According to derived from a search for surface states (r2SCAN+rVV10), BaPo (space group Fm-3m) has a share of the crystal's semilocal gap that the face keeps of 98 %. At the r2SCAN level, monoclinic Cu2 Hg1 S3 Se1 Sn1 (space group Cm) shows a volume of 22.1 Å³ per atom. According to r2SCAN, triclinic SrPd$_{6}$HgBi$_{4}$ intermetallic (space group P-1) has a density of 11.07 g/cm³, an energy above competing phases of 49 meV/atom, a cohesive energy of 3.37 eV/atom and a states at Fermi level of 0.39 per eV per atom. At the r2SCAN+rVV10 level, the (001) surface plane of tetragonal Ag1 Cu1 Si1 Te4 Zn1 (space group I-4) shows a surface energy of 0.46 J/m².